{"formula": "L12 Pt3Sn", "sg": "Pm-3m", "case": "(111) surface, 11.6 Å film", "xc": "WC", "density of states within about 0.2 eV of the Fermi level [states/eV per atom]": 0.772}
{"formula": "(11-20)-oriented BaCuIrNi surface", "sg": "R3m, rhombohedral", "case": "4.2-Å-thick slab", "xc": "DFT-r2SCAN", "density of states within about 0.2 eV of the Fermi level [states/eV per atom]": 0.620, "spin polarisation near the Fermi level [%]": -51.79, "largest spin moment on one atom [μB]": 0.623}
{"formula": "RuPt", "sg": "P4/nmm", "case": "(110) surface, 5.7 Å film", "xc": "HSEsol", "remark": "doubtful", "density of states within about 0.2 eV of the Fermi level [states/eV per atom]": 0.706}
{"formula": "Se6SnTaZr", "sg": "Cm, monoclinic", "xc": "r2SCAN+D3(BJ)", "density of states within about 0.2 eV of the Fermi level [states/eV per atom]": 0.240}